{"formula": "neutral Br atom interacting with a neutral Rh atom in vacuum", "case": "state: lowest found, energy reference: free atoms", "xc": "scalar-relativistic Hartree-Fock", "remark": "not checked against measurements", "interatomic potential energy U(r) at r = 0.9 Å [eV]": 294.2, "interatomic potential energy U(r) at r = 1 Å [eV]": 183.6, "interatomic potential energy U(r) at r = 1.1 Å [eV]": 114.7, "interatomic potential energy U(r) at r = 1.2 Å [eV]": 72.59, "interatomic potential energy U(r) at r = 1.3 Å [eV]": 46.19, "interatomic potential energy U(r) at r = 1.4 Å [eV]": 29.48}
{"formula": "neutral He atom interacting with a neutral Pb atom in vacuum", "case": "state: lowest found, energy reference: free atoms", "xc": "scalar-relativistic MP2", "remark": "not checked against measurements; lacks spin-orbit coupling, which matters here", "interatomic potential energy U(r) at r = 1.2 Å [eV]": 12.14, "interatomic potential energy U(r) at r = 1.3 Å [eV]": 8.096, "interatomic potential energy U(r) at r = 1.4 Å [eV]": 5.438, "interatomic potential energy U(r) at r = 1.5 Å [eV]": 3.671, "interatomic potential energy U(r) at r = 1.6 Å [eV]": 2.485, "interatomic potential energy U(r) at r = 1.8 Å [eV]": 1.134}
{"formula": "neutral Cu atom interacting with a neutral Ge atom in vacuum", "case": "state: lowest found, energy reference: free atoms", "xc": "scalar-relativistic Hartree-Fock", "remark": "not checked against measurements", "interatomic potential energy U(r) at r = 1.2 Å [eV]": 36.53, "interatomic potential energy U(r) at r = 1.3 Å [eV]": 22.85, "interatomic potential energy U(r) at r = 1.4 Å [eV]": 14.39, "interatomic potential energy U(r) at r = 1.5 Å [eV]": 9.033, "interatomic potential energy U(r) at r = 1.6 Å [eV]": 5.577, "interatomic potential energy U(r) at r = 1.8 Å [eV]": 1.857}
{"formula": "neutral H atom interacting with a neutral Ru atom in vacuum", "case": "state: lowest found, energy reference: free atoms", "xc": "scalar-relativistic Hartree-Fock", "remark": "not checked against measurements", "interatomic potential energy U(r) at r = 0.25 Å [eV]": 583.4, "interatomic potential energy U(r) at r = 0.3 Å [eV]": 403.6, "interatomic potential energy U(r) at r = 0.35 Å [eV]": 287.2, "interatomic potential energy U(r) at r = 0.4 Å [eV]": 206.9, "interatomic potential energy U(r) at r = 0.45 Å [eV]": 150.2, "interatomic potential energy U(r) at r = 0.5 Å [eV]": 110.0}
{"formula": "neutral V atom interacting with a neutral Ag atom in vacuum", "case": "state: lowest found, energy reference: free atoms", "xc": "scalar-relativistic ωB97M-V", "remark": "not checked against measurements", "interatomic potential energy U(r) at r = 0.25 Å [eV]": 11028.4, "interatomic potential energy U(r) at r = 0.3 Å [eV]": 7167.0, "interatomic potential energy U(r) at r = 0.35 Å [eV]": 4815.6, "interatomic potential energy U(r) at r = 0.4 Å [eV]": 3365.7, "interatomic potential energy U(r) at r = 0.45 Å [eV]": 2421.8, "interatomic potential energy U(r) at r = 0.5 Å [eV]": 1790.5}
{"formula": "an isolated pair of neutral N and Pb atoms", "case": "lowest electronic state found, relative to the separate atoms", "xc": "scalar-relativistic ωB97M-V", "remark": "not checked against measurements", "interatomic potential energy U(r) at r = 0.5 Å [eV]": 926.0, "interatomic potential energy U(r) at r = 0.6 Å [eV]": 519.2, "interatomic potential energy U(r) at r = 0.7 Å [eV]": 302.8}
{"formula": "neutral V atom interacting with a neutral Ta atom in vacuum", "case": "state: lowest found, energy reference: free atoms", "xc": "scalar-relativistic Hartree-Fock", "remark": "not checked against measurements", "interatomic potential energy U(r) at r = 0.7 Å [eV]": 646.7, "interatomic potential energy U(r) at r = 0.8 Å [eV]": 369.9, "interatomic potential energy U(r) at r = 0.9 Å [eV]": 216.2}
{"formula": "an isolated pair of neutral Kr and Pt atoms", "case": "lowest electronic state found, relative to the separate atoms", "xc": "scalar-relativistic LDA", "remark": "not checked against measurements", "interatomic potential energy U(r) at r = 0.8 Å [eV]": 600.9, "interatomic potential energy U(r) at r = 0.9 Å [eV]": 367.3, "interatomic potential energy U(r) at r = 1 Å [eV]": 225.9}
{"formula": "neutral V atom interacting with a neutral Au atom in vacuum", "case": "state: lowest found, energy reference: free atoms", "xc": "scalar-relativistic CCSD(T)", "remark": "not checked against measurements", "interatomic potential energy U(r) at r = 0.35 Å [eV]": 6750.7, "interatomic potential energy U(r) at r = 0.4 Å [eV]": 4605.9, "interatomic potential energy U(r) at r = 0.45 Å [eV]": 3235.4, "interatomic potential energy U(r) at r = 0.5 Å [eV]": 2340.0, "interatomic potential energy U(r) at r = 0.6 Å [eV]": 1293.6, "interatomic potential energy U(r) at r = 0.7 Å [eV]": 726.9}
{"formula": "neutral Se atom interacting with a neutral Pd atom in vacuum", "case": "state: lowest found, energy reference: free atoms", "xc": "scalar-relativistic PBE0", "remark": "not checked against measurements", "interatomic potential energy U(r) at r = 0.3 Å [eV]": 9597.1, "interatomic potential energy U(r) at r = 0.4 Å [eV]": 4525.2, "interatomic potential energy U(r) at r = 0.45 Å [eV]": 3235.3, "interatomic potential energy U(r) at r = 0.5 Å [eV]": 2299.0, "interatomic potential energy U(r) at r = 0.6 Å [eV]": 1246.6, "interatomic potential energy U(r) at r = 0.7 Å [eV]": 735.6}
{"formula": "neutral Li atom interacting with a neutral Sc atom in vacuum", "case": "state: lowest found, energy reference: free atoms", "xc": "scalar-relativistic Hartree-Fock", "remark": "not checked against measurements", "interatomic potential energy U(r) at r = 2.2 Å [eV]": 0.981, "interatomic potential energy U(r) at r = 2.4 Å [eV]": 0.644}
{"formula": "neutral Tc atom interacting with a neutral Pt atom in vacuum", "case": "state: lowest found, energy reference: free atoms", "xc": "scalar-relativistic MP2", "remark": "not checked against measurements", "interatomic potential energy U(r) at r = 0.4 Å [eV]": 7642.9}
{"formula": "neutral C atom interacting with a neutral Tl atom in vacuum", "case": "state: lowest found, energy reference: free atoms", "xc": "scalar-relativistic CCSD(T)", "remark": "not checked against measurements; lacks spin-orbit coupling, which matters here", "interatomic potential energy U(r) at r = 0.8 Å [eV]": 154.0, "interatomic potential energy U(r) at r = 0.9 Å [eV]": 94.51, "interatomic potential energy U(r) at r = 1 Å [eV]": 59.08, "interatomic potential energy U(r) at r = 1.1 Å [eV]": 37.13, "interatomic potential energy U(r) at r = 1.2 Å [eV]": 23.12, "interatomic potential energy U(r) at r = 1.3 Å [eV]": 14.05}
{"formula": "neutral Mn atom interacting with a neutral Sr atom in vacuum", "case": "state: lowest found, energy reference: free atoms", "xc": "scalar-relativistic Hartree-Fock", "remark": "not checked against measurements", "interatomic potential energy U(r) at r = 2 Å [eV]": 6.372, "interatomic potential energy U(r) at r = 2.2 Å [eV]": 4.156, "interatomic potential energy U(r) at r = 2.4 Å [eV]": 2.804, "interatomic potential energy U(r) at r = 2.6 Å [eV]": 1.934, "interatomic potential energy U(r) at r = 2.8 Å [eV]": 1.252, "interatomic potential energy U(r) at r = 3 Å [eV]": 0.844}
{"formula": "neutral Cr atom interacting with a neutral Tl atom in vacuum", "case": "state: lowest found, energy reference: free atoms", "xc": "scalar-relativistic PBE0", "remark": "not checked against measurements; lacks spin-orbit coupling, which matters here", "interatomic potential energy U(r) at r = 1 Å [eV]": 181.2, "interatomic potential energy U(r) at r = 1.1 Å [eV]": 120.2, "interatomic potential energy U(r) at r = 1.2 Å [eV]": 81.47, "interatomic potential energy U(r) at r = 1.3 Å [eV]": 54.98, "interatomic potential energy U(r) at r = 1.4 Å [eV]": 37.24, "interatomic potential energy U(r) at r = 1.5 Å [eV]": 25.12}
{"formula": "neutral In atom interacting with a neutral Hf atom in vacuum", "case": "state: lowest found, energy reference: free atoms", "xc": "scalar-relativistic Hartree-Fock", "remark": "not checked against measurements", "interatomic potential energy U(r) at r = 0.9 Å [eV]": 422.4, "interatomic potential energy U(r) at r = 1 Å [eV]": 265.7}
{"formula": "an isolated pair of neutral Si and Mn atoms", "case": "lowest electronic state found, relative to the separate atoms", "xc": "scalar-relativistic LDA", "remark": "not checked against measurements", "interatomic potential energy U(r) at r = 0.45 Å [eV]": 969.4, "interatomic potential energy U(r) at r = 0.5 Å [eV]": 716.4, "interatomic potential energy U(r) at r = 0.6 Å [eV]": 418.5, "interatomic potential energy U(r) at r = 0.7 Å [eV]": 259.7, "interatomic potential energy U(r) at r = 0.8 Å [eV]": 158.9, "interatomic potential energy U(r) at r = 0.9 Å [eV]": 94.34}
{"formula": "an isolated pair of neutral Cu and Cd atoms", "case": "lowest electronic state found, relative to the separate atoms", "xc": "scalar-relativistic MP2", "remark": "not checked against measurements", "interatomic potential energy U(r) at r = 2.4 Å [eV]": -0.436}
{"formula": "neutral Li atom interacting with a neutral Ca atom in vacuum", "case": "state: lowest found, energy reference: free atoms", "xc": "scalar-relativistic Hartree-Fock", "remark": "not checked against measurements", "interatomic potential energy U(r) at r = 2.2 Å [eV]": 1.561, "interatomic potential energy U(r) at r = 2.4 Å [eV]": 1.045, "interatomic potential energy U(r) at r = 2.6 Å [eV]": 0.660, "interatomic potential energy U(r) at r = 2.8 Å [eV]": 0.294, "interatomic potential energy U(r) at r = 3 Å [eV]": 0.072}
{"formula": "neutral Na atom interacting with a neutral Ni atom in vacuum", "case": "state: lowest found, energy reference: free atoms", "xc": "scalar-relativistic MP2", "remark": "not checked against measurements", "interatomic potential energy U(r) at r = 1.8 Å [eV]": 0.637, "interatomic potential energy U(r) at r = 2 Å [eV]": -0.554, "interatomic potential energy U(r) at r = 2.2 Å [eV]": -1.122}
{"formula": "neutral C atom interacting with a neutral Sr atom in vacuum", "case": "state: lowest found, energy reference: free atoms", "xc": "scalar-relativistic PBE0", "remark": "not checked against measurements", "interatomic potential energy U(r) at r = 0.9 Å [eV]": 67.94, "interatomic potential energy U(r) at r = 1 Å [eV]": 40.67, "interatomic potential energy U(r) at r = 1.1 Å [eV]": 24.37, "interatomic potential energy U(r) at r = 1.2 Å [eV]": 14.68, "interatomic potential energy U(r) at r = 1.3 Å [eV]": 8.841, "interatomic potential energy U(r) at r = 1.4 Å [eV]": 5.217}
{"formula": "neutral I atom interacting with a neutral Xe atom in vacuum", "case": "state: lowest found, energy reference: free atoms", "xc": "scalar-relativistic r2SCAN", "remark": "not checked against measurements", "interatomic potential energy U(r) at r = 0.8 Å [eV]": 814.7, "interatomic potential energy U(r) at r = 0.9 Å [eV]": 527.2, "interatomic potential energy U(r) at r = 1 Å [eV]": 346.7, "interatomic potential energy U(r) at r = 1.1 Å [eV]": 234.8, "interatomic potential energy U(r) at r = 1.2 Å [eV]": 163.4, "interatomic potential energy U(r) at r = 1.3 Å [eV]": 116.0}
{"formula": "neutral F atom interacting with a neutral Xe atom in vacuum", "case": "state: lowest found, energy reference: free atoms", "xc": "scalar-relativistic r2SCAN", "remark": "not checked against measurements", "interatomic potential energy U(r) at r = 0.5 Å [eV]": 950.8, "interatomic potential energy U(r) at r = 0.6 Å [eV]": 546.2, "interatomic potential energy U(r) at r = 0.7 Å [eV]": 335.7, "interatomic potential energy U(r) at r = 0.8 Å [eV]": 211.6, "interatomic potential energy U(r) at r = 0.9 Å [eV]": 131.0, "interatomic potential energy U(r) at r = 1 Å [eV]": 79.85}
{"formula": "neutral K atom interacting with a neutral Pb atom in vacuum", "case": "state: lowest found, energy reference: free atoms", "xc": "scalar-relativistic ωB97M-V", "remark": "not checked against measurements; lacks spin-orbit coupling, which matters here", "interatomic potential energy U(r) at r = 1 Å [eV]": 190.1, "interatomic potential energy U(r) at r = 1.1 Å [eV]": 128.8, "interatomic potential energy U(r) at r = 1.2 Å [eV]": 88.71, "interatomic potential energy U(r) at r = 1.3 Å [eV]": 61.64, "interatomic potential energy U(r) at r = 1.4 Å [eV]": 43.06, "interatomic potential energy U(r) at r = 1.5 Å [eV]": 30.19}